{"compound": "reactant complex of the gas-phase ligand exchange Sb(N(CH3)2)3 + SiH2Cl2 → Sb(N(CH3)2)2Cl + SiH2ClN(CH3)2", "system": "singlet", "method": "ωB97X-D3(BJ)", "Sb–N distance (bond broken in the reaction) [Å]": 2.14, "MBO of the Sb–N bond that breaks in the reaction": 0.63, "Si–Cl distance (bond broken in the reaction) [Å]": 2.10, "MBO of the Si–Cl bond that breaks in the reaction": 0.99, "Sb-Cl bond distance (bond that forms during the reaction) [Å]": 3.20, "Sb-Cl MBO (bond formed on reaction)": 0.10}